Formula & Space group & Method & Interband ε$_{2}$ at 3 eV & Interband ε$_{2}$ at 5 eV \\
\hline
Ag3 Ba2 Sr1 & P4/mmm & r2SCAN & 8.7 & 4.0 \\